{"compound": "(31-40) 180° domain wall in wurtzite CdS", "system": "kinked IDB*, kink spacing 3½ cells, migrating by kink motion", "method": "PBEsol", "remark": "not checked against measurements", "domain wall energy per unit area [mJ/m²]": 115.2, "energy barrier for domain-wall motion by one step, per unit area [mJ/m²]": 48.9, "polarisation change across the domain wall [μC cm⁻²]": 106.8}
{"compound": "Heusler LuPd2Sn", "system": "r2SCAN-optimized geometry", "method": "r2SCAN + SOC + Boltzmann transport with a constant mean free path", "remark": "the same calculation in r2SCAN missed its lab check", "low-field ordinary Hall constant at 295 K (positive if hole-like) [×10⁻¹⁰ m³/C]": 3.45}
{"compound": "alpha-Al2O3", "space_group": "R-3c, #167", "system": "carbon–oxygen defect pair (C_{Al}–O_{i}), q = -3, point group C1", "method": "PBEsol at r2SCAN's lattice", "average distance between the defect C atom and 2 neighboring O atoms [Å]": 1.263, "shortest O–C bond length at the defect [Å]": 1.248}
{"compound": "layered hexagonal Al0.83Sc0.17N alloyed with Gd (12.5% of the cation sublattice), flat layers imposed", "system": "fully relaxed, single Al34Sc8Gd6N48 SQS", "method": "r2SCAN+rVV10", "crystal volume per cation-sublattice site [Å^3]": 22.64, "axial ratio": 1.269}
{"compound": "the gas-phase dissociation InOF → InO + F", "method": "r2SCAN-D4//ωB97X-D3(BJ)", "remark": "not checked against measurements", "dissociation energy at 0 K [eV]": 4.11}
{"compound": "the gas-phase reaction MoCl2(OH)3 → MoCl(OH)3 + Cl", "method": "a collision-limit estimate on ωB97M(2)//PBE0-D3(BJ)", "remark": "not checked against measurements", "upper-limit estimate of log10(k_∞ / s⁻¹) at T = 200 °C": -12.8, "upper-limit estimate of log10(k_∞ / s⁻¹) at T = 300 °C": -7.7, "upper-limit estimate of log10(k_∞ / s⁻¹) at T = 400 °C": -4.1}
{"compound": "polar orthorhombic HfO2", "space_group": "Pca21, #29", "system": "interstitial fluorine (F_{i}) diffusion, path: the lowest for long-range travel along one line, charge -1", "method": "r2SCAN", "remark": "not checked against measurements", "lowest eigenvalue of the saddle-point elastic dipole tensor relative to the orientation-averaged ground state (positive for lattice expansion) [eV]": -8.9, "intermediate principal value of the saddle-point elastic dipole tensor relative to the orientation-averaged ground state (positive = expansive) [eV]": -0.9, "largest principal value of the saddle-point elastic dipole tensor relative to the orientationally averaged ground-state dipole tensor (positive for lattice expansion) [eV]": 10.6}
{"compound": "gas-phase dissociative ionization e⁻ + MgMeCl → MgMe + Cl⁺ + 2 e⁻", "method": "PBE0-D3(BJ)//ωB97X-D3(BJ)", "remark": "not checked against measurements", "thermochemical onset at 0 K [eV]": 17.73}
{"compound": "low-cristobalite SiO2 (101) facet carrying trimethylsilyloxy groups at 2.4/nm² and OH at 2.4/nm²", "system": "O atom (in O4Ru; bonded to Ru; accepting an H bond from O; one of 2 alike) of reacted RuO4 (turned into CH3O4Ru (with CH3 from the slab, on Si)), 0.61 nm⁻² coverage", "method": "r2SCAN+rVV10", "remark": "one of several forms of this termination; other products may be lower", "r(O-Ru) [Å]": 1.70, "H-to-acceptor distance in the hydrogen bond received from oxygen [Å]": 1.91, "vertical distance above the highest heavy atom of the adsorbate-free surface [Å]": -1.8}
{"compound": "uncovered (0001) face of ruthenium", "system": "Cl atom (in AlCl2; bonded to Al) of reacted AlCl3 (split into AlCl2 (on Ru) and Cl (on Ru)), 0.99 nm⁻² coverage", "method": "RPBE ΔSCF on r2SCAN+rVV10 geometries", "remark": "not checked against measurements; other products may be lower", "ΔE_B(Cl 2p3/2) relative to Al-bonded Cl in AlCl3 gas with the surface's pre-adsorption work function added [eV]": -3.07}
{"compound": "the gas-phase ion-pair formation e⁻ + SiMe(NHMe) → Si(NHMe)⁺ + CH3⁻ + e⁻", "method": "ωB97M-V//ωB97X-D3(BJ)", "remark": "not checked against measurements", "thermochemical onset at 0 K [eV]": 9.58}
{"compound": "isolated K⁰–Ag⁰ atom pair", "system": "lowest-energy electronic solution found", "method": "scalar-relativistic r2SCAN", "E_HOMO at R = 0.25 Å [eV]": -8.02, "E_HOMO at R = 0.3 Å [eV]": -7.50, "E_HOMO at R = 0.35 Å [eV]": -5.77, "E_HOMO at R = 0.4 Å [eV]": -4.78, "E_HOMO at R = 0.45 Å [eV]": -1.81, "E_HOMO at R = 0.5 Å [eV]": -2.28}
{"compound": "bixbyite In2O3", "space_group": "Ia-3", "system": "vacancy of In, charge 0, spin 1/2, on the In site with 6 O at a mean 2.19 Å, about C2 symmetry, nucleus: O with 4 In at 2.16 to 2.23 Å, 2.78 Å from the atom with the most spin, mean of 2 alike", "method": "r2SCAN on HSE06 geometries", "C_Q(¹⁷O) [MHz]": -1.16, "integrated spin magnetization in the atom's Voronoi volume [electrons]": 0.021}
{"compound": "SiN(a) → N(a) + Si(a) dissociation step on the Al-terminated Al3Ti(110) facet", "method": "RPBE//rev-vdW-DF2", "activation barrier relative to the adsorbed reactant [eV]": 0.48}
{"compound": "sublimation 1/2 Ga2(dmap)2(Me)4(s) → GaC7H18NO(g)", "system": "hypothetical P21/c molecular crystal with the packing of its In counterpart, primitive cell with Z = 4, disorder represented by an ordered model", "method": "r2SCAN+rVV10//rev-vdW-DF2", "remark": "the same calculation in rev-vdW-DF2 missed its lab check on differences between like compounds", "E_sub (no ZPE or thermal corrections) [kJ/mol]": 111.9, "estimated sublimation enthalpy ΔH_sub at 298 K (static ΔE_sub − 2RT) [kJ/mol]": 106.9}
{"compound": "gas-phase dissociative ionization e⁻ + SiMe2(OtBu) → SiMe2 + OtBu⁺ (rearranged) + 2 e⁻", "method": "ωB97M-V//ωB97X-D3(BJ)", "remark": "not checked against measurements", "thermochemical onset at 0 K [eV]": 9.49}
{"compound": "clean (111) facet of Cu", "system": "reaction BuPO3H2 → C4H10O3P* + H* (by C-H scission; BuPO3H2 = butylphosphonic acid), simulation cell cross-section 1.48 nm²", "method": "RPBE//r2SCAN+rVV10", "remark": "not checked against measurements", "reaction energy before product desorption, relative to the separated reactants, with the surface annealed [eV]": 1.43}
{"compound": "(2×1)-reconstructed Si(100) surface with each dimer atom capped by a single Cl", "system": "etch step Cl2(g) → Cl (on the site's neighbour Si) + Cl (on the site's own Si), with the surface's Si-Si (the named bond) parted (the first reaction of Cl2 near the Si-Si dimer bond of (*O)(*Si)(*SiCl)SiCl; O inserted in one of its back bonds), supercell cross-section 1.18 nm²", "method": "HSE06-D3(BJ)//r2SCAN+rVV10 with a ωB97M-V cluster correction", "remark": "not checked against measurements", "ΔE_ads prior to reaction (< 0 when bound) [eV]": -0.18, "energy of reaction (infinitely separated reactants to product) [eV]": -2.47}
{"compound": "C in place of one Ti atom 1.0 Å below the Si-terminated C49-TiSi2(021) surface", "system": "axes a < c < b, C relaxes off the site", "method": "BEEF-vdW on rescaled rev-vdW-DF2 geometries", "remark": "the same calculation in rev-vdW-DF2 missed its lab check on pure metals; the real surface would probably be partly covered by its own adatoms; metastable, as a structure with a displaced host atom lies lower", "E_sub (C from CH4(g) − 2 H2(g), Ti to Ti(s)) [eV]": 4.68, "energy change on moving the impurity to this site from an equivalent site 4.5 Å below the surface [eV]": -1.00}
{"compound": "gaseous PdO(OH)⁺", "system": "triplet, cation of: hydroxooxopalladium", "method": "ωB97X-D3(BJ)", "ω_1 (harmonic, 6 modes in ascending order) [cm⁻¹]": 114, "ω_2 (harmonic, 6 modes in ascending order) [cm⁻¹]": 147, "ω_3 (harmonic, 6 modes in ascending order) [cm⁻¹]": 326, "ω_4 (harmonic, 6 modes in ascending order) [cm⁻¹]": 568, "ω_5 (harmonic, 6 modes in ascending order) [cm⁻¹]": 642, "ω_6 (harmonic, 6 modes in ascending order) [cm⁻¹]": 3662}
{"compound": "InGaZnO4 in the amorphous phase", "system": "O atom (bonded to 2 Ga and 1 Zn; 2.65 Å from the defect) at interstitial H (charge -1; as H on metal; nearest metals Zn at 1.7 Å, Zn at 1.8 Å, Ga at 3.0 Å, Ga at 3.0 Å and Zn at 3.2 Å)", "method": "HSE06 on r2SCAN geometries", "remark": "such values missed their lab check; a learned potential made the glass; usually not the lowest form at this charge", "¹⁷O quadrupole coupling constant (C_Q) [MHz]": 4.98}
{"compound": "gaseous SiH3CH2SiH2Me⁺", "system": "doublet, cation of: 1,3-disilabutane", "method": "ωB97X-D3(BJ)", "minimum bond length d_min(C–H) [Å]": 1.099, "maximum C–H bond length [Å]": 1.108, "minimum bond length d_min(C–Si) [Å]": 1.864, "maximum C–Si bond length [Å]": 1.987, "minimum bond length d_min(Si–H) [Å]": 1.471, "maximum Si–H bond length [Å]": 1.490}
{"compound": "the reaction CH3CHNH* → CH3CNH* + H* on Rh(111)", "method": "harmonic transition-state theory on r2SCAN+rVV10//rev-vdW-DF2", "remark": "the same calculation in rev-vdW-DF2 missed its lab check on barriers; the slab's lower magnetic state isn't used", "200 °C forward rate constant, log10(k/s⁻¹)": 10.9, "300 °C forward rate constant, log10(k/s⁻¹)": 11.3, "400 °C forward rate constant, log10(k/s⁻¹)": 11.6, "log10 of the backward rate constant in site⁻¹ s⁻¹ at 300 °C and unit coverages": 5.8, "log10 of the fraction of gas-phase collisions with the surface that lead to reaction at 300 °C": 0.0}
{"compound": "single V atom on freestanding h-BN monolayer with a 21.8° tilt grain boundary of pentagon-heptagon (5-7) pairs containing B-B bonds", "system": "where the adatom comes to rest from above, 2D periodic sheet model with 96 atoms", "method": "HSE06+rVV10 on r2SCAN+rVV10 geometries", "remark": "the cell has a second, opposite boundary", "HOMO energy referenced to vacuum at the atom-bearing face [eV]": -3.83, "bottom empty electronic level, measured from the vacuum level on the side where the atom sits [eV]": -2.16}